| compound | space group | case | functional | remark | top optical phonon [cm⁻¹] |
|---|---|---|---|---|---|
| Ba2TiNbO6 | P4/mmm | at 10 GPa | MACE-MPA-0 (machine-learned potential) | without LO-TO splitting | 545 |